Computed values

MgY$_{3}$Rh$_{8}$ (No. 8), neutral Rh vacancy ($\mathrm{V_{Rh}}$) (site 1 of 4), 36 atoms per supercell / HSEsol / DOS within ~0.4 eV of E$_{F}$ 0.550 states/eV per atom
In$_{3}$GaAl$_{4}$P$_{8}$ (No. 156), Ge atom occupying an Al lattice site ($\mathrm{Ge_{Al}}$) (site 2 of 4), 1 out of 12 / mBEEF (remark: doubtful) / theoretical largest spacing between adjacent energy levels near the Fermi level 0.760 eV
Sc4PdZnGa2, (11-20) film, about 9 Å thick ({110} on the underlying cubic axes) / PBEsol / work function Φ 3.71 eV
L12 Fe$_{3}$Ni, (111) slab, 4.0 Å thick / WC / total magnetic moment per atom 2.22 μ_B/atom
Zr$_{3}$NiCu$_{2}$Al$_{3}$ (No. 189) / EAM (force field) / elastic constant C$_{44}$ 51.39 GPa / ν$_{VRH}$ 0.380 / longitudinal acoustic velocity (polycrystalline average) 5.159 km s⁻¹ / S-wave velocity of the polycrystalline material 2.273 km s⁻¹ / Debye temperature derived from elastic moduli 300.3 K
Ba4SbS2 (P21/m), neutral Sb-on-S antisite, 28-atom cell / r2SCAN / DOS within ~0.4 eV of E$_{F}$ 0.502 states/eV per atom
Ta$_{3}$AlC$_{2}$ MAX phase, Hg atom occupying an Al lattice site ($\mathrm{Hg_{Al}}$), 25% Hg doping / r2SCAN+SOC / DOS within ~0.4 eV of E$_{F}$ 0.286 states/eV per atom
RhCo$_{2}$NiAl$_{4}$ (No. 166), (10-10) slab, 3.5 Å thick / r2SCAN (remark: doubtful: it includes the strain energy of another functional's geometry) / surface formation energy 2.47 J/m2
BaSrSi (No. 62) / BLYP (remark: doubtful: the gap is so narrow that the bands may be crossed or inverted) / theoretical lowest direct band-gap energy E$_{dir}$ 0.053 eV
YNiIn (No. 157), Ti atom occupying an Y lattice site ($\mathrm{Ti_{Y}}$), 1 out of 9 / r2SCAN / DOS within ~0.4 eV of E$_{F}$ 0.662 states/eV per atom
TiGeTe$_{6}$ (No. 12) / HSE06+D3(BJ) / average electron effective mass 0.24 m₀
WPt$_{2}$Ge$_{3}$ (No. 26), (010) slab, 9.3 Å thick / HSE06 / DOS within ~0.2 eV of E$_{F}$ 0.471 states/eV per atom
Ti$_{2}$PtNiAl$_{2}$ (No. 187), (11-20) slab, 4.3 Å thick / HISS (remark: doubtful: it includes the strain energy of another functional's geometry) / surface formation energy 2.13 J/m2
Zr$_{2}$Rh$_{2}$In (No. 127) / optB88-vdW (remark: doubtful: it includes the strain energy of another functional's geometry) / E$_{f}$ -0.73 eV/atom
VTaMo$_{2}$O$_{10}$ (No. 99), W atom occupying a Mo lattice site ($\mathrm{W_{Mo}}$), 1 out of 4 / HSE06 (remark: doubtful: the cells may differ in a second way, such as a distortion that only some of them made, so their differences needn't come from the stated change) / total spin moment m$_{s}$ of the cell 3.876 μ_B / largest on-site spin moment 0.859 μ_B
S2Se2VW (P3m1) / r2SCAN+D3(BJ) / a-axis length 3.239 angstrom / unit cell dimension c 25.07 angstrom
orthorhombic SiAs$_{2}$ / HISS / theoretical lowest direct band-gap energy E$_{dir}$ 2.036 eV
Mg$_{2}$GeSiO$_{6}$ (No. 14), (010) slab, 7.6 Å thick / HISS / E$_{vac}$ − E$_{CBM}$ 2.73 eV
Cd3PI3 (Pm), As substituting for P, 1 in 4 / PET-OMat-S (machine-learned potential) / substitutional energy -0.03 eV
Ga$_{7}$P$_{3}$As$_{4}$ (No. 146), Bi atom occupying an As lattice site ($\mathrm{Bi_{As}}$) (site 2 of 2), 1 out of 8 / vdW-DF2 (remark: doubtful: it includes the strain energy of another functional's geometry) / substitutional energy 1.20 eV
CdHgZn2Te4 (Cm), (010) surface, 6.6 Å film / HSE12 / theoretical E$_{g}$ 2.69 eV
MgAlGaTe$_{4}$ (No. 5) / HSE06 / a-axis length 8.796 angstrom / unit-cell parameter b 11.84 angstrom / unit cell dimension c 6.221 angstrom / crystal density 4.580 g cm⁻³ / mean nearest-neighbour (NN) spacing 2.655 angstrom / average nearest-neighbor distance around Ga (CN = 4) 2.641 angstrom
zircon-type LuVO$_{4}$, Na atom occupying a vanadium lattice site ($\mathrm{Na_{V}}$), 1 out of 6 / HSE06 / substitutional energy 13.59 eV
La$_{2}$Lu$_{4}$IrTe$_{2}$ (No. 38) / vdW-DF2 / E$_{f}$ -0.65 eV/atom